Simulation summary

monoclinic GaAl2BAs4 in Cm, no. 8, +0.8% uniaxial strain along [100] | DFT (PBEsol) (remark: doubtful: the gap is so narrow that the bands may be inverted) | hole mass (harmonic mean over directions) 0.182 m_e